Simulation summary

[PET-OMat-S (machine-learned potential)] Zr4CSb2P [No. 164]: volume = 20 Å³/atom